Calculated properties

| formula | symmetry | measured | method | result |
|---|---|---|---|---|
| MgCuAuAl | F-43m | - | r2SCAN | volume 15 Å³ per atom |
| NASICON-type RbSn2P3O12 | - | density = 4.187 g/cm³ (NASICON type, single crystal, 298 K, X-ray density, single-crystal X-ray diffraction) | r2SCAN | energy above hull 0.0 meV/atom; cohesive energy 5.15 eV/atom; density 4.18 g/cm³; formation energy with spin-orbit coupling -2.285 eV/atom |